Calculated properties

Task: estimate the HSE06+D3 result for a sheet of HfZrS2Se2 (P21/m) (4 layers).
Answer: ionisation energy 6.45 eV

Task: estimate the HSE06 result for SrZnOTe(1 0 0) surface (Cmc2₁) (film thickness 10.6 Å).
Answer: ionisation energy 5.28 eV

Q: What does HSE06 give for an isolated sheet of InAsS₃?
A: The ionisation energy is 6.16 eV.

Q: What does rVV10 give for a (101̄0)-oriented film of AlSiO₃ (~8 Å thick, indexed on the ordered crystal's axes, outermost O replaced by Se)?
A: The ionisation energy is 4.94 eV.

Task: estimate the r2SCAN result for a (010)-oriented film of Mn₂GeO₄ (manganese(II) orthogermanate) (slab thickness of about 14 Å) (remark: not the ground state).
Answer: ionisation energy 4.23 eV

Task: estimate the LDA result for the (010) surface of Ga4AlAsSb4 (Cm) (6.4 Å film).
Answer: ionisation energy 4.87 eV

Q: What does HISS give for Rb₂LiVS₄(0 1 0) surface (Fddd) (film thickness 16.3 Å)?
A: The ionisation energy is 5.98 eV.

Q: What does HISS give for BaSrTe₂(112̄0) surface (R3m) (film thickness 7.0 Å)?
A: The ionisation energy is 4.65 eV.

Q: What does HISS give for K₂HOCl(1 0 0) surface (P2₁/m) (film thickness 12.1 Å)?
A: The ionisation energy is 6.25 eV.

Q: What does LDA give for PbBiO₂F(1 0 0) surface (P2₁/m) (film thickness 12.3 Å)?
A: The ionisation energy is 5.67 eV.

Q: What does PBEsol give for a (0 1 0) slab of CdTe (cadmium(II) telluride) (Pbca) (film thickness 4.6 Å)?
A: The ionisation energy is 5.66 eV.
Measurements on CdTe (phase not stated) find an ionisation energy of 5.78 eV (p-type, quoted as hole affinity).

Task: estimate the HSEsol result for an isolated sheet of SiTe (silicon monotelluride) (C2) (layer count 1) (remark: doubtful: this k-mesh is coarse for a metal).
Answer: ionisation energy 4.60 eV

Task: estimate the HSE06 result for BaCu₂Se₂(112̄0) surface (P3̄m1) (film thickness 10.4 Å).
Answer: ionisation energy 3.97 eV

Task: estimate the LDA result for SrNiF₄(0 1 0) surface (Cmc2₁) (film thickness 14.3 Å) (remark: not the ground state).
Answer: ionisation energy 5.26 eV

Task: estimate the r2SCAN result for AgSbS(1 0 0) surface (Pnma) (film thickness 18.5 Å).
Answer: ionisation energy 4.81 eV

Task: estimate the HSEsol result for Ba₂N₂F(0 1 0) surface (C2/c) (film thickness 8.2 Å) (remark: doubtful: this k-mesh is coarse for a metal).
Answer: ionisation energy 1.62 eV

Q: What does LDA give for AgCd₂AlO₄(1 0 0) surface (I4̄2m) (film thickness 5.1 Å)?
A: The ionisation energy is 6.49 eV.

Q: What does HISS give for a (010)-oriented film of SrWO₄ (strontium tungsten oxide) (~12 Å thick, indexed on the ordered crystal's axes, outermost O replaced by S)?
A: The ionisation energy is 7.34 eV.

Task: estimate the WC result for Na₃GaI₄(1 0 0) surface (I4/mmm) (film thickness 9.6 Å).
Answer: ionisation energy 4.87 eV

Task: estimate the HSE06 result for K₂MgGeSe₄(1 0 0) surface (I4̄2m) (film thickness 11.9 Å).
Answer: ionisation energy 6.44 eV

Q: What does PBEsol give for Pb₅S₃Se₂(1 0 0) surface (C2/m) (film thickness 12.2 Å)?
A: The ionisation energy is 4.89 eV.

Task: estimate the HSE06 result for the (11-20) surface of HgSbAs (R3m) (5.8 Å film).
Answer: ionisation energy 4.72 eV

Q: What does HSE06 give for Rb₂NaMnF₆(1 0 0) surface (I4/mmm) (film thickness 11.7 Å)?
A: The ionisation energy is 7.08 eV.

Task: estimate the HSEsol result for RbLaSe₂(112̄0) surface (R3̄m) (film thickness 13.2 Å).
Answer: ionisation energy 4.84 eV